{"formula": "Y3Sc", "sg": "Imm2", "xc": "r2SCAN", "CIELAB lightness": 79, "redness (a*)": 1, "b*": -2, "chroma (C*ab)": 2}